Simulation summary

Q: What does r2SCAN give for KCdAs (P4/nmm, No. 129)?
A: The mean atomic volume is 28 Å³/atom.

Q: What does r²SCAN+U give for GaMoO3 (R-3)?
A: The ρ_calc is 6.56 g/cc and the decomposition energy (negative if stable) is 17 meV/atom.

Q: What does HSE06 give for RbAu (Cmcm)?
A: The calculated energy gap is 0.3 eV.

Task: estimate the HSE06 result for olivine-type lithium lutetium orthosilicate.
Answer: E_form -3.1 eV/atom

Q: What does r²SCAN+rVV10 give for TaCCl (Pmmn, No. 59) (spin polarization neglected)?
A: The E_form is -0.8 eV/atom.

Q: What does GW (G₀W₀@r²SCAN) give for zinc pyrosulfate (ZnS₂O₇) (C2, No. 5)?
A: The calculated energy gap is 8.6 eV.

Q: What does HSE06 give for Cs₂Mn₃S₄ (Ibam, No. 72)?
A: The largest site-resolved magnetic moment is 4.30 Bohr magnetons, the net magnetization is 0.00 T and the energy by which FM order is favored over the best competing order is -181 meV per magnetic atom.

Q: What does HSE06 give for CsBeSF (P-6m2)?
A: The mean atomic volume is 26 Å³/atom.

Task: estimate the r²SCAN+rVV10 result for RhI₂Cl (C2/c, No. 15).
Answer: total magnetic moment per atom 0.0 μB/atom

Task: estimate the r2SCAN result for ordered Sc₀.₅In₀.₅N (Pmn2₁, No. 31).
Answer: total magnetic moment per atom 0.0 μB/atom

Q: What does r2SCAN give for WIrB (Pnma)?
A: The mean atomic volume is 12 Å³/atom.

Task: estimate the HSE06 result for Na₂MnH₂O (Cmc2₁, No. 36).
Answer: calculated energy gap 3.5 eV

Task: estimate the r2SCAN result for GdNiBC (P4/nmm, No. 129).
Answer: shear modulus 88 GPa and E-modulus 225 GPa

Q: What does r2SCAN give for BeTa₂O₄ (Pmn2₁, No. 31) (spin polarization neglected)?
A: The ρ_calc is 9.91 g/cc and the cohesive energy E_c is 6.97 eV/atom.

Q: What does PBEsol+DMFT at 600 K, paramagnetic give for Ni3Mo2O8(TeO3) (C2/m)?
A: The largest equal-time local moment along one axis in DMFT is 1.90 Bohr magnetons, the maximum persistent local moment μ_loc (one Cartesian component, paramagnetic DMFT) is 1.9 Bohr magnetons and the PM-phase electronic gap within DMFT is 2.7 eV.

Q: What does r²SCAN+rVV10 give for La₂(CN₂)NCl (Cmmm, No. 65)?
A: The total magnetic moment per atom is 0.0 μB/atom.